Computed values

[transition-state theory on optB88-vdW//r²SCAN+rVV10] amorphous Al2O3 with 7.2 OH/nm², MoOCl4 adsorbed on a full inhibitor layer of butylphosphonic acid (bound by BuPO3H2 + OH* → PC4H10O3* + H2O; 5.4 per nm²), 1.11 nm² of surface per supercell (remark: not checked against measurements; one patch of a glass that a learned potential made; the reference layer relaxed to a lower form; the slab has a lower form; with estimated vibrations): log10 of the first-order rate constant for molecular desorption in s⁻¹ at 250 °C = 11.4, log10 of the first-order rate constant for molecular desorption in s⁻¹ at 400 °C = 12.6
[transition-state theory on optB88-vdW//r²SCAN+rVV10] clean (100) surface of TiN, (benzene)(1,3-cyclohexadiene)ruthenium adsorbed on a full inhibitor layer of acetic acid (bound by AcOH → C2H3O2* + ½ H2; 5.6 per nm²), 1.78 nm² of surface per supercell (remark: not checked against measurements; with estimated vibrations): log10 of the first-order rate constant for molecular desorption in s⁻¹ at 150 °C = 11.0, log10 of the first-order rate constant for molecular desorption in s⁻¹ at 250 °C = 12.4
[transition-state theory on HSE06-D3(BJ)//r²SCAN+rVV10] methylated amorphous SiO2 with 2.8 Si-CH3/nm² and 1.4 OH/nm² (model of SiOCH), H2 adsorbed on a full inhibitor layer of hexamethyldisilazane (bound by SiMe3(NHSiMe3) + H* → SiC3H9* + SiC3H11N; 0.7 per nm²), 1.45 nm² of surface per supercell (remark: r2SCAN+rVV10 missed its lab check on layers' densities and losses; one patch of a glass that a learned potential made; the slab may have a lower form): log10 of the first-order rate constant for molecular desorption in s⁻¹ at 150 °C = 12.9, log10 of the first-order rate constant for molecular desorption in s⁻¹ at 250 °C = 12.9, log10 of the first-order rate constant for molecular desorption in s⁻¹ at 350 °C = 12.8, log10 of the first-order rate constant for molecular desorption in s⁻¹ at 450 °C = 12.8
[transition-state theory on optB88-vdW//r²SCAN+rVV10] bare W(110) slab, (cyclopentadienyl)tris(dimethylamido)hafnium adsorbed on a full inhibitor layer of (dimethylamino)trimethylsilane (bound by SiMe3(NMe2) → SiC5H14N* + ½ H2; 2.0 per nm²), 1.48 nm² of surface per supercell (remark: not checked against measurements; with estimated vibrations): log10 of the first-order rate constant for molecular desorption in s⁻¹ at 150 °C = 9.7, log10 of the first-order rate constant for molecular desorption in s⁻¹ at 250 °C = 11.5, log10 of the first-order rate constant for molecular desorption in s⁻¹ at 350 °C = 12.7
[transition-state theory on HSE06-D3(BJ)//r²SCAN+rVV10] β-Si3N4(0001) with 6.0 Si-H and 6.0 NH per nm², Mo(CO)6 adsorbed, 1.50 nm² cell (remark: not checked against measurements): log10 of the first-order rate constant for molecular desorption in s⁻¹ at 150 °C = 10.9, log10 of the first-order rate constant for molecular desorption in s⁻¹ at 250 °C = 12.0, log10 of the first-order rate constant for molecular desorption in s⁻¹ at 350 °C = 12.7
[transition-state theory on optB88-vdW//r²SCAN+rVV10] bare Ru(0001) slab, tetrakis(tert-butoxo)hafnium adsorbed on a full inhibitor layer of butylphosphonic acid (bound by BuPO3H2 → PC4H10O3* + ½ H2; 5.7 per nm²), less one molecule per cell,, 1.57 nm² of surface per supercell (remark: not checked against measurements; the reference layer relaxed to a lower form; with estimated vibrations): log10 of the first-order rate constant for molecular desorption in s⁻¹ at 150 °C = 7.8, log10 of the first-order rate constant for molecular desorption in s⁻¹ at 250 °C = 10.3, log10 of the first-order rate constant for molecular desorption in s⁻¹ at 350 °C = 12.0
[transition-state theory on rev-vdW-DF2//r²SCAN+rVV10] Cu2O(100) model of the Cu native oxide, with 5.6 bridging OH sites per nm², H2 adsorbed on a full inhibitor layer of acetylacetone (enol) (bound by Hacac + OH* → C5H7O2* + H2O; 2.8 per nm²), 1.43 nm² of surface per supercell (remark: r2SCAN+rVV10 missed its lab check on layers' densities and losses): log10 of the first-order rate constant for molecular desorption in s⁻¹ at 150 °C = 12.7, log10 of the first-order rate constant for molecular desorption in s⁻¹ at 250 °C = 12.6, log10 of the first-order rate constant for molecular desorption in s⁻¹ at 350 °C = 12.5, log10 of the first-order rate constant for molecular desorption in s⁻¹ at 450 °C = 12.4
[transition-state theory on optB88-vdW//r²SCAN+rVV10] bare Cu(111), tricarbonyl(trimethylenemethane)ruthenium adsorbed on a full inhibitor layer of aniline (bound by aniline → C6H6N* + ½ H2; 5.4 per nm²), less one molecule per cell,, 1.48 nm² cell (remark: not checked against measurements; with estimated vibrations): log10 of the first-order rate constant for molecular desorption in s⁻¹ at 150 °C = 11.3, log10 of the first-order rate constant for molecular desorption in s⁻¹ at 250 °C = 12.5
[transition-state theory on optB88-vdW//r²SCAN+rVV10] H-covered Si0.5Ge0.5(100)-(2×1) in which both atoms of every dimer carry one H each, PCl3 adsorbed, 1.22 nm² of surface per supercell (remark: not checked against measurements; one random arrangement of the alloy): log10 of the first-order rate constant for molecular desorption in s⁻¹ at 150 °C = 11.9, log10 of the first-order rate constant for molecular desorption in s⁻¹ at 250 °C = 12.7
[transition-state theory on rev-vdW-DF2//r²SCAN+rVV10] bare Mo(110) slab, bis(ethylcyclopentadienyl)ruthenium adsorbed on a full inhibitor layer of butylphosphonic acid (bound by BuPO3H2 → PC4H10O3* + ½ H2; 5.9 per nm²), less one molecule per cell,, 1.54 nm² of surface per supercell (remark: not checked against measurements; the reference layer relaxed to a lower form; with estimated vibrations): log10 of the first-order rate constant for molecular desorption in s⁻¹ at 150 °C = 12.8
[transition-state theory on HSE06-D3(BJ)//r²SCAN+rVV10] hydroxylated monoclinic ZrO2(-111), with 4.5 bridging OH per nm², carrying the product of MoCl5 → MoCl4* + Cl*, H2 adsorbed, 1.33 nm² of surface per supercell (remark: not checked against measurements; the precursor's own reaction is doubtful; the reference surface relaxed to a lower form): log10 of the first-order rate constant for molecular desorption in s⁻¹ at 150 °C = 12.7, log10 of the first-order rate constant for molecular desorption in s⁻¹ at 250 °C = 12.8, log10 of the first-order rate constant for molecular desorption in s⁻¹ at 350 °C = 12.9, log10 of the first-order rate constant for molecular desorption in s⁻¹ at 450 °C = 13.0
[transition-state theory on ωB97M-V//r²SCAN+rVV10] amorphous HfO2 with 6.7 OH/nm², HfCl4 adsorbed on a full inhibitor layer of acetylacetone (enol) (bound by Hacac + OH* → C5H7O2* + H2O; 3.3 per nm²), 1.19 nm² of surface per supercell (remark: not checked against measurements; one patch of a glass that a learned potential made; the adsorbed precursor has a lower state, perhaps behind a barrier; with estimated vibrations): log10 of the first-order rate constant for molecular desorption in s⁻¹ at 150 °C = 10.9, log10 of the first-order rate constant for molecular desorption in s⁻¹ at 250 °C = 12.4
[transition-state theory on optB88-vdW//r²SCAN+rVV10] bare Co(0001) slab, bis(ethylcyclopentadienyl)ruthenium adsorbed on a full inhibitor layer of butanethiol (bound by BuSH → C4H9S* + ½ H2; 6.1 per nm²), 1.47 nm² of surface per supercell (remark: not checked against measurements; with estimated vibrations): log10 of the first-order rate constant for molecular desorption in s⁻¹ at 150 °C = 11.5, log10 of the first-order rate constant for molecular desorption in s⁻¹ at 250 °C = 12.8
[transition-state theory on optB88-vdW//r²SCAN+rVV10] Si(100)-(2×1) with Cl-Si-Si-Cl surface dimers (one Cl per dimer atom), HfCl4 adsorbed, 1.18 nm² of surface per supercell (remark: not checked against measurements): log10 of the first-order rate constant for molecular desorption in s⁻¹ at 150 °C = 12.2, log10 of the first-order rate constant for molecular desorption in s⁻¹ at 250 °C = 12.9
[transition-state theory on r²SCAN+rVV10] model ruthenium native oxide, disordered RuO2 on Ru(0001), OH density 3.8 per nm², HfCl4 adsorbed on a full inhibitor layer of (dimethylamino)trimethylsilane (bound by SiMe3(NMe2) + H* → SiC3H9* + C2H7N; 2.5 per nm²), 1.57 nm² of surface per supercell (remark: not checked against measurements; one patch of a glass that a learned potential made; with estimated vibrations): log10 of the first-order rate constant for molecular desorption in s⁻¹ at 150 °C = 12.5
[transition-state theory on rev-vdW-DF2//r²SCAN+rVV10] amorphous MoO3 with 4.1 OH per nm² (a model of molybdenum's native oxide), MoO2Cl2 adsorbed on a full inhibitor layer of 3-hexyne (bound by hexyne + H* → C6H11*; 2.7 per nm²), less one molecule per cell,, 1.46 nm² cell (remark: not checked against measurements; one patch of a glass that a learned potential made; with estimated vibrations): log10 of the first-order rate constant for molecular desorption in s⁻¹ at 250 °C = 13.0